Task: estimate the PBE0-D3(BJ)//ωB97X-D3(BJ) result for the gas-phase dissociative ionization e⁻ + CoCl2(py) → CoCl2⁺ + pyridine + 2 e⁻ (py: pyridine) (remark: not checked against measurements).
Answer: thermochemical onset at 0 K 11.73 eV

Q: What does r²SCAN+rVV10 with HSE06 band edges + a hydrogenic model with r²SCAN's band mass give for the point defect Nb(W) in 2H-tungsten diselenide (remark: less sure for a partly filled d or f shell; this method missed its lab check)?
A: The charge-state transition level (−/0) referenced to the VBM is 0.09 eV and the charge-state transition level (−/0) under the CBM is 1.41 eV.

Q: What does r²SCAN+rVV10 give for a freestanding HfO₂ membrane with (110) faces and 6 cation layers, derived from the tetragonal P42/nmc polymorph (indices referred to a 3.6 × 3.6 × 5.2 Å cell, in-plane lattice parameters optimized, as-cut areas used, clean surfaces, symmetry-constrained) (remark: not checked against measurements; keeps its phase only while its symmetry is held)?
A: The lower principal in-plane strain from the bulk's lattice (positive if tensile) is -2.27 %, the higher principal in-plane strain from the bulk's lattice (positive if tensile) is -0.83 % and the energy gained by relaxing the in-plane lattice is 26.2 meV per cation.

Q: What does RPBE//r²SCAN+rVV10 give for the clean p(2×2)-reconstructed Ge(100) surface with asymmetric (buckled) dimers after uptake of 4.7 HBr/nm² (1.28 nm² slab cell) (remark: a rebuilt layer, which a real surface needn't reach; r2SCAN+rVV10 missed its lab check on level shifts)?
A: The surface-modification-induced change in vacuum level relative to the electrostatic potential at the slab center is 0.90 eV.

Q: What does r²SCAN+rVV10 give for the reaction HfI4 → HfI4* (between the inhibitors) at a full inhibitor layer of bis(dimethylamino)dimethylsilane (bound by SiMe2(NMe2)2 → SiC6H17N2* + ½ H2; 1.9 per nm²) on bare Ru(0001) (1.57 nm² cell) (remark: not checked against measurements; the inhibitors move aside, over an unknown barrier)?
A: The reaction energy to the adsorbed products, relative to the separated reactants is -2.79 eV.

Q: What does ωB97M-V/SMD//B3LYP-D4 give for the oxidation of the Ge–H bond in the germanium cluster model Ge(GeH₃)₂(OH)-H by HO₂⁻ in water (etchant conc. 1 M, single-step oxidation, 3 added explicit H₂O) (remark: this method missed its lab check; B3LYP-D4 and ωB97M-V disagree, so the saddle may be misplaced; probably too high, as this functional overestimates saddles with a long O-O bond; ωB97M-V's barriers for Ge and SiGe are far above those from measured etch rates)?
A: The ΔG‡(25 °C, largest rise from reactants or any earlier minimum) is 128.9 kJ/mol, the log₁₀(k_TST/s⁻¹) per bond (25 °C, [etchant] = 1 M) is -9.8 and the decimal logarithm of the second-order Eyring rate coefficient per bond in dm³ mol⁻¹ s⁻¹ at 25 °C and infinite dilution is -9.8.

Task: estimate the B3LYP-D4/C-PCM with no outer waters result for the aqueous [Ag(C₂H₄NO₂)(H₂O)₃] complex (distorted seesaw, singlet, ligand bound by 1 amine N; ligand, in any protonation state: glycinate).
Answer: highest harmonic vibrational frequency 3824 cm⁻¹

Q: What does transition-state theory on rev-vdW-DF2//r²SCAN+rVV10 (no better than guessing on published processes) give for the initial uptake of (cyclopentadienyl)trimethoxohafnium with no inhibitor on pristine W(110) compared to a-SiO₂ with a surface OH density of 4.1 per nm² (precursor supplied at 10 Pa) (remark: this method missed its lab check on sticking probabilities; first steps on ideal surfaces, not a film's selectivity; one patch of a glass that a learned potential made; the slab has a lower form; this approach missed its lab check on selectivity; uptake on W(110) may be too high)?
A: The log10 of the uptake selectivity for W(110) over SiO₂ (ratio of rates) at 150 °C is 0.0, the log10 of the uptake selectivity for W(110) over SiO₂ (ratio of rates) at 250 °C is 0.3 and the log10 of the uptake selectivity for W(110) over SiO₂ (ratio of rates) at 350 °C is 1.6.

Q: What does GGA-PBEsol give for the band of the antisymmetric deformation of CH3 bonded to N (8 modes per cell) at the reacting site before the step O-Hf(C5H5)(NMe2)2* → O-HfH(C5H5)(NMe2)* + MeN=CH2 (earlier: HfCp(NMe2)3 binds at O-H and loses NMe2 as HNMe2) on hydroxylated α-cristobalite SiO₂(101) (single silanols, 4.9 OH/nm²) (1.6 nm² per periodic cell) (remark: not checked against measurements)?
A: The IR intensity per cell with the field normal to the surface is 43 km/mol.

Task: estimate the GGA-PBEsol result for the band of the bend of OH bonded to three In (the lower in wavenumber of 2 such; 3 modes per cell) at the reacting site before the step O-H* + HfCl4 → O-HfCl3* + HCl on hydroxylated (111) surface of bixbyite In₂O₃ with a bridging OH density of 3.4 nm⁻² (1.8 nm² per periodic cell) (remark: not checked against measurements; rough, from few k-points).
Answer: sum of the two in-plane components of the infrared intensity per cell 470 km/mol

Q: What does PBEsol on r²SCAN+rVV10 geometries give for a free-standing (10-10) film of 6 cation layers cut from wurtzite (P63mc) ZnO (2×1 cell, with 2 HCl taken up on each face per 34 Å² cell) (remark: not checked against measurements)?
A: The surface formation energy (mean of both faces, relative to the crystal and free HCl at 0 K) is -0.67 J/m², the energy relative to bulk wurtzite (P63mc) and isolated HCl at 0 K is -116.5 meV per cation and the adsorption energy per HCl relative to the bare film (negative if favorable) is -1.747 eV.

Q: What does r²SCAN+rVV10 on r²SCAN geometries give for an isolated In atom dissolved in bond-switching-generated amorphous SiO₂ of standard density (εF = Eg/2, referenced to the VBM) (remark: not checked against measurements; the glass is a bond-switching model)?
A: The minimum-energy charge state q is 1 e.

Q: What does HSE06 on r²SCAN+rVV10 geometries give for layered hexagonal (held flat) AlN with Ca on 25% of the cation sites and Si on 25% of the cation sites (stress-free, one quasi-random Al24Ca12Si12N48 cell) (remark: this method missed its lab check)?
A: The calculated E_gap (counting any defect levels) is 3.06 eV.

Q: What does RPBE//rev-vdW-DF2 give for the reaction CH3CHCH2* → CH3CHCH* + H* on Si-terminated C54-TiSi2(111) (remark: the reactant is unbound in this method, so this means little)?
A: The transition-state energy relative to the adsorbed reactant is 0.86 eV.

Task: estimate the transition-state theory on rev-vdW-DF2//r²SCAN+rVV10 result for the reaction O-[C4H12NSi]* + MoOCl4 → O-MoOCl3* + [C4H12NSi]Cl at a full inhibitor layer of bis(dimethylamino)dimethylsilane (bound by SiMe2(NMe2)2 + H* → SiC4H12N* + C2H7N; 1.8 per nm²), less one molecule per cell, on OH-terminated amorphous Al₂O₃ (7.2 OH nm⁻²) (supercell area 1.11 nm², p_gas = 10 Pa) (remark: not checked against measurements; an unconfirmed saddle; one patch of a glass that a learned potential made; other bonds change too; the slab has a lower form; with estimated vibrations).
Answer: log10 of the net turnover frequency in s⁻¹ at 250 °C, neglecting competing reactions 2.7, log10 of the net turnover frequency in s⁻¹ at 400 °C, neglecting competing reactions 1.8 and log10 of the net turnover frequency in s⁻¹ at 550 °C, neglecting competing reactions 1.3

Task: estimate the r²SCAN+rVV10 on rev-vdW-DF2 geometries result for an ordered monolayer of the phosphonic acid C18H39O3P (R-PO(OH)2 → RPO3* + H2, R = octadecyl) on bare TiN(100) (4.48 molecules per nm², 2 per cell) (remark: this kind of calculation missed its lab check; such changes were mostly too negative; includes a rearrangement of the surface).
Answer: work function difference (coated minus uncoated) 0.84 eV

Q: What does GGA-PBEsol give for perovskite-type LaAlO₃ ((110)-oriented film under 0% biaxial strain, space group C2/c, pseudocubic axes with a ≤ b, single domain, 0 K, constant strain) (remark: not checked against measurements; its symmetry isn't settled)?
A: The cross-plane relative permittivity εr from the D–E chord between ±1 MV/cm is 28.7, the field-induced polarization perpendicular to the film at 1 MV/cm is 2.46 μC cm⁻² and the stored energy density U (E = 1 MV/cm, out of plane) is 1.24 J/cm³.

Q: What does ωB97M-V//ωB97X-D3(BJ) give for the gas-phase dissociative ionization e⁻ + SnMe2(OH)2 → SnMe(OH)2 + CH3⁺ + 2 e⁻ (remark: not checked against measurements)?
A: The thermochemical onset at 0 K is 12.64 eV.

Task: estimate the r²SCAN result for the point defect Ge(Al) in ruthenium aluminide (Pm3̄m).
Answer: point-defect relaxation volume from a 216-site supercell calculation 0.0 Å^3, separation between the defect atom and its nearest Ru neighbour 2.55 Å and Bader charge on the Ge point-defect atom 0.24 e

Task: estimate the HISS result for interstitial oxygen near the interfaces of a HfO₂/SiO₂ bilayer dielectric on Si(110) (0.7 Å into the amorphous SiO2 from interface 3, the second interface of SiO2 with HfO2, bonded to 1 Hf + 1 O at charge 0, bonded to 3 Hf at charge -2) (remark: one site in one model; one charge is only metastable; a lower state of another sort isn't counted; the same calculation in HSE06 missed its lab check).
Answer: Et − Ev (0/-1), Si -1.03 eV

Q: What does r²SCAN give for an In atom (neighbours O at 2.05, 2.09 and 2.09 Å; H at 1.85 and 2.01 Å; nearest metal In at 3.36 Å; 1.66 Å from the defect) at an O vacancy holding two H (charge 0; as two H on metals; the missing O was bonded to 3 In; nearest metals In at 1.7 Å, In at 2.3 Å, In at 2.3 Å, In at 3.1 Å and In at 3.6 Å) in amorphous In-Ga-Zn oxide (In:Ga:Zn = 10:1:1) (remark: not checked against measurements; a learned potential made the glass; with the core hole its sign may differ)?
A: The ΔEB(In 1s, initial state) with respect to the pristine-film In average is 0.50 eV and the In 1s binding energy shift without final-state effects, relative to the same atom in the absence of the defect is 0.39 eV.

Q: What does r²SCAN+rVV10 give for the etch step (*Si)Ge(OH)3 + H2O(g) → *SiH + Ge(OH)4(g) (H2O breaking the last Ge-Si back bond) on Si(111) covered by 1 ML H (one per top Si atom) (1.15 nm² slab cell)?
A: The ZPVE correction to the activation barrier from the adsorbed state is -0.06 eV, the ZPE(TS) − ZPE(separated reactants) is 0.05 eV, the zero-point energy change upon adsorption prior to reaction is 0.1 eV and the zero-point vibrational energy correction to the overall reaction energy, separated reactants to separated products is -0.01 eV.

Task: estimate the PBE0-D3(BJ)//ωB97X-D3(BJ) result for gaseous CuH(CH3)Cl (remark: the singlet is spin-contaminated, so the true gap may be twice this; a species has a lower, rearranged form).
Answer: spin-state splitting (singlet minus triplet) 14.4 kJ/mol

Task: estimate the r²SCAN on HSE06 geometries result for B on Si's site in 4H-SiC (P63mc) (4H polytype, charge 0, spin 1/2, on the hexagonal site of Si, about Cs symmetry, nucleus: Si with 4 C at 1.86 to 1.89 Å, 1.86 Å from the atom with the most spin, mean of 2 alike) (remark: the isotropic part lacks core polarization).
Answer: ²⁹Si isotropic hyperfine coupling constant 26.2 MHz and ²⁹Si anisotropic HFCC A_aniso (A∥ = A_iso + 2A_aniso) 0.63 MHz